DFT results

Crystal; Case; Theory; Remark; Stable charge across the gap of amorphous InGaZnO4 [e]
Al_Ga near the a-SiO₂/a-InGaZnO₄ interface; 2.6 Å into the a-InGaZnO₄ from interface 1; TASK; "one site in one model; shallow levels aren't counted"; 0.00